Computed values

Q: What does r²SCAN on r²SCAN+rVV10 geometries give for reacted HF (split into F (on Ti) and H (on O)) on hydroxylated anatase TiO2(001), with 4.7 terminal OH per nm² (coverage 0.78 per nm²) (remark: the real surface's full reconstruction is left out; other products may be lower)?
A: The shift of the vacuum level by the adsorbate (relative to the adsorbate-free surface) is -0.48 eV.

Q: What does DFT (r2SCAN) give for InSb in F-43m ((111)[1-10] shear loading, all other σij = 0)?
A: The shortest In-Sb distance (among the unstrained crystal's neighbours, at the highest stress) is 2.82 Å and the longest In-Sb distance (among the unstrained crystal's neighbours, at the highest stress) is 2.91 Å.

Task: estimate the harmonic transition-state theory on optB88-vdW//rev-vdW-DF2 result for the reaction step from WBr5* and AlH2* to WBr4* and AlH2Br* on the W(110) facet (remark: the same calculation in rev-vdW-DF2 missed its lab check on barriers; the path may rise further; a much lower path may exist; only an estimate, as no saddle converged; further bonds break past the saddle).
Answer: log10 of the forward rate constant in s⁻¹ (200 °C, per site at unit coverages) -24.3, log10 of the forward rate constant in s⁻¹ (300 °C, per site at unit coverages) -17.8, log10 of the forward rate constant in s⁻¹ (400 °C, per site at unit coverages) -13.2 and log10 of the backward rate constant in s⁻¹ (300 °C, per site at unit coverages) -26.2

Q: What does r²SCAN+rVV10//rev-vdW-DF2 give for the dissociation of adsorbed CH3CH2OH into CH3CHOH* and H* on Ru(0001) bearing 1.3 2,4-dimethylpentadienyl per nm² (1.59 nm² cell, dmpd: 2,4-dimethylpentadienyl) (remark: the same calculation in rev-vdW-DF2 missed its lab check on clean surfaces' barriers)?
A: The activation barrier from the adsorbed reactant is 0.69 eV and the reverse activation barrier from the separately adsorbed products is 0.97 eV.

Task: estimate the hybrid DFT (HSE06) result for a Ru atom occupying a Ge lattice site in rutile GeO2 (total spin moment of 3 μB in the +1 charge state and 2 μB in the 0 charge state).
Answer: transition level above valence band (+1/0) 0.89 eV and transition level below conduction band (+1/0) 2.88 eV

Task: estimate the ωB97X-V result for the transition state of the gas-phase protolysis Ni(acac)2 + HCOOH → Ni(HCOO)(acac) + Hacac (triplet path; Hacac: acetylacetone (enol), acac: acetylacetonate).
Answer: magnitude of the imaginary frequency 108 cm-1, total Hirshfeld charge on the first reactant's atoms 0.17 e and net spin population on the first reactant's atoms 1.93

Q: What does RPBE on r²SCAN geometries give for the recoil ejection of AlF from the surface of initially bare Al(110), then modified (added F: 6.7 per nm²) (kick along the outward normal to the group AlF as a whole, which has 4 Al-F bonds to the surface and whose Al lies 1.64 Å below the highest atom, 0.90 nm² cell at 0 K) (remark: the same calculation in r2SCAN missed its lab check on differences between elements' cohesive energies)?
A: The frozen-atom removal energy (to take neutral AlF far away with every atom frozen) is 5.17 eV.

Task: estimate the r²SCAN+rVV10 result for AlEt3 adsorbed on bare GaN(10-10) (coverage 1.01 per nm², reacted: split into AlC2H5 (on Ga and N) and 2 × C2H5 (on Ga), 2 Al-C bonds opened) (remark: not checked against measurements; counts from the monomer, though the vapour can be largely dimers; other products may be lower).
Answer: reactive adsorption energy from the gas (negative if exothermic) -3.83 eV

Task: estimate the hybrid DFT (HSE06) result for an O vacancy with added H and OH near the interface of HfO2/SiO2 on Si(001) (d = 0.1 Å from interface 1 (upper Si(001)/a-SiO2 interface) into amorphous SiO2) (remark: one site in one model).
Answer: net spin moment (charge state +2) 0.00 μB

Task: estimate the r²SCAN+rVV10 result for wurtzite AlN with Hf on 6.25% of the cation sites and compensating vacancies on 2.08% of the cation sites ((0001) film at -2% biaxial strain, one quasi-random Al44Hf3N48 cell, uniform polarization reversal through the layered hexagonal structure) (remark: this method missed its lab check; real films switch at far lower fields).
Answer: intrinsic coercive field from the path's steepest slope (forward) 39.4 MV/cm and intrinsic coercive field from the path's steepest slope (backward) 39.3 MV/cm

Task: estimate the r²SCAN+rVV10 result for one triplet O2 molecule in a-SiO_x with x = 1.5 (simulation cell: Si44O66) (at one cell's bottleneck, in a ring of 10 Si and 9 O atoms, centred 2.49 Å from the nearest atom of the undisturbed glass, closest contact O to O 2.65 Å) (remark: not checked against measurements; the glass is a bond-switching model; the search can miss sites where the gas takes an electron or reacts).
Answer: barrier to permeation (highest point of the easiest path through the glass, relative to the free gas) -0.03 eV, barrier to diffusion (highest point of the easiest path through the glass, relative to the lowest site) 0.27 eV and zero-point correction to the barrier to permeation 0.04 eV

Task: estimate the PBE0-D3(BJ)/SMD//B3LYP-D4 result for the aqueous oxidation of the Si-H bond of SiH(NH2)2-H (a cluster model of H-rich nitride or polysilazane) by H2O2 (stepwise oxidative pathway, 1 M etchant, 3 added explicit waters) (remark: this method missed its lab check; the change with temperature is unreliable).
Answer: log10 of the Eyring rate per bond in s⁻¹ (80 °C, 1 mol/L of etchant) 2.6